[a dielectric-dependent hybrid + spin-orbit coupling] CaSnO₃–PbSnO₃ heterointerface, pseudomorphic on KTaO₃(001): valence band offset ΔEv (positive if lower in the second layer) = -1.169 eV, computed band gap Eg of the first layer = 4.827 eV, computed band gap Eg of the second layer = 3.183 eV
[a dielectric-dependent hybrid + spin-orbit coupling] β-Ga₁.₅Al₀.₅O₃–β-Al₀.₂₅In₀.₂₅Ga₁.₅O₃ heterointerface, pseudomorphic on β-AlIn₀.₂₅Ga₀.₇₅O₃(001) (remark: this method failed a lab check: barrier for holes): valence band offset ΔEv (positive if lower in the second layer) = -0.027 eV
[a dielectric-dependent hybrid + spin-orbit coupling] BiGaO₃–Ca₀.₅Pb₀.₅Hf₀.₇₅Ti₀.₂₅O₃ heterointerface, pseudomorphic on KTaO₃(001): valence band offset ΔEv (positive if lower in the second layer) = -0.193 eV, computed band gap Eg of the first layer = 2.961 eV, computed band gap Eg of the second layer = 3.365 eV
[HSE06 + spin-orbit coupling] Zn₀.₈₇₅Mg₀.₁₂₅O–Zn₀.₆₈₇₅Mg₀.₃₁₂₅O heterointerface, pseudomorphic on GaN(0001) (remark: this method failed a lab check: barrier for holes): valence band offset ΔEv (positive if lower in the second layer) = 0.163 eV
[HSE06 + spin-orbit coupling] GaN/Al0.3125Ga0.6875N on GaN(10−10) (remark: this method failed a lab check: barrier for holes): valence band offset ΔEv (positive if lower in the second layer) = 0.180 eV
[HSE06 + spin-orbit coupling] Al0.125Ga0.875N/In0.0625Al0.75Ga0.1875N on GaN(10−10) (remark: this method failed a lab check: barrier for holes): valence band offset ΔEv (positive if lower in the second layer) = 0.335 eV
[HSE06 + spin-orbit coupling] Ga0.6875Al0.3125N–Ga0.1875Al0.8125N heterointerface, pseudomorphic on Ga0.1875Al0.8125N(0001) (remark: this method failed a lab check: barrier for holes): valence band offset ΔEv (positive if lower in the second layer) = 0.454 eV
[HSE06 + spin-orbit coupling] MgS–GaAs heterointerface, pseudomorphic on GaAs(110): valence band offset ΔEv (positive if lower in the second layer) = -2.695 eV, computed band gap Eg of the first layer = 4.532 eV, computed band gap Eg of the second layer = 1.304 eV